{"formula": "clean 2×2-reconstructed AlN(0001) with aluminum adatoms", "case": "neutral Y atom on Al's site, 1.00 nm² cell", "xc": "r2SCAN+rVV10", "remark": "includes a rearrangement of the surface", "Hirshfeld charge of the Y atom (in an adatom's place) [e]": 0.46, "Hirshfeld charge of the Y atom (in the top atomic layer (a site that bears an adatom)) [e]": 0.63, "Hirshfeld charge of the Y atom (in the top atomic layer (a threefold site)) [e]": 0.64, "Hirshfeld charge of the Y atom (in the third atomic layer) [e]": 0.64, "Hirshfeld charge of the Y atom (in the fifth atomic layer) [e]": 0.65}